r2SCAN ΔSCF gives an In atom (with a share of the trapped electrons; neighbours O at 2.06, 2.09 and 2.25 Å; nearest metal In at 2.76 Å; 2.13 Å from the defect) at an O vacancy holding one H (charge -1; as H on metal; the missing O was bonded to 2 In and 2 Zn; nearest metals In at 1.5 Å, In at 2.1 Å, Zn at 2.5 Å, Zn at 2.6 Å and Ga at 3.9 Å) in amorphous InGaZnO4 of low density (5.24 g/cm³) (remark: not checked against measurements; a learned potential made the glass; metals trap two of the electrons, and in HSE06 such forms are almost never as stable as charge +1; without the cell's charged background, about 0.2 eV higher per unit of positive charge) a core-level In 3d binding-energy shift (relative to its element's mean in the defect-free film) of 0.21 eV.